Calculated properties

[PBEsol] CGe2Si5 (I-42m): lowest optical phonon at the zone centre (negative if imaginary) = 136.1 cm⁻¹
[PBEsol] ordered K3AuI0.5Br1.5 (C2): volume = 37 Å³/atom